First-principles data

| formula | symmetry | system | theory | remark | energy of substitution [eV] |
|---|---|---|---|---|---|
| FeAl6Ge2 | P31m | Si_Ge defect, 1 in 12 | GGA-PBEsol | - | -0.02 |
| Cu3Sn | P63/mmc | Pd_Cu defect, 1 in 18 | SG4 | doubtful: it includes the strain energy of another functional's geometry | -0.72 |
| Ca2Mg3Ir | P63/mmc | Na_Ca defect, 1 in 12 | vdW-DF | doubtful: it includes the strain energy of another functional's geometry | 0.65 |
| Mg3Cd3Se5Te | P3m1 | I_Se defect (site 5 of 5), 1 in 20 | MACE-MPA-0 (machine-learned potential) | - | 0.94 |
| Cu3AsSe4 | I-42m | Fe substituting for As, 1 in 4 | MACE-MPA-0 (machine-learned potential) | - | -0.23 |
| Ru6CoAg | P4/mmm | Zn_Ag defect, 1 in 4 | r2SCAN+SOC | - | -1.38 |
| Ra2ScPtO6 | Fm-3m | Ni substituting for Pt, 1 in 4 | r²SCAN | doubtful: the cells may be in different spin or electronic states, so their differences needn't come from the stated change | 0.73 |
| 2H-YCuO2 | - | Ru_Y defect, 1 in 8 | PET-OMat-S+D3(BJ) (machine-learned potential) | - | 8.39 |